Au<sub>5</sub>Cu<sub>5</sub>La<sub>2</sub> in No. 47 / r²SCAN / permittivity at 633 nm (ε1) -3.9 / permittivity at 633 nm (ε2) 8.9
B<sub>2</sub>N<sub>4</sub>Nd<sub>3</sub> in No. 71 / r²SCAN / mean interband ε2 from 800 to 2500 nm 2.9
CaN<sub>4</sub>Y<sub>2</sub>Zr in No. 10 / r²SCAN / elastic constant (C46) -2.9 GPa
CoCsPu<sub>2</sub>S<sub>4</sub> in No. 63 / r²SCAN / formation energy -1.71 eV per atom
(NH4)2MgF4 in P21/c / r2SCAN+rVV10 / energy above hull 0.0 meV/atom / cohesive energy 3.79 eV/atom / density 2.06 g/cm³
C<sub>7</sub>H<sub>6</sub>Cl<sub>2</sub>O<sub>3</sub>S in No. 2 / r2SCAN+rVV10 / hole mass (at 19° from [10−1]) 4.3 m_e / hole mass (at 10° from [101]) 6.5 m_e
Nd7Co6Al7 in P4/mbm / r²SCAN / states at the Fermi level 0.43 per eV per atom
InNi<sub>5</sub> in No. 65 / r²SCAN / magnetic moment 0.41 μB per atom